Computed values

At the r²SCAN level, trigonal RbCaSbI6 (P312, No. 149) (+1.5% biaxial strain in the (0001) plane) shows an energy relative to the unstrained cell of 1.321 meV/atom and a mean in-plane stress, positive in tension of 0.300 GPa.
According to PET-OMat-S (machine-learned potential), rhombohedral LaFeO3 (-3% uniaxial strain along [0001], other dimensions held) has an energy relative to the unstrained cell of 9.228 meV/atom and a uniaxial stress, positive in tension of -8.157 GPa.
At the GGA-PBEsol level, Ge5Si (I-4m2) (+1.6% biaxial strain in the (001) plane, other dimensions held) shows an energy relative to the unstrained cell of 5.805 meV/atom and a mean in-plane stress, positive in tension of 2.520 GPa.
According to r²SCAN, rhombohedral LiAuH2 (R-3m, No. 166) (-1.5% uniaxial strain along [0001]) has an energy relative to the unstrained cell of 0.755 meV/atom and a uniaxial stress, positive in tension of -1.426 GPa.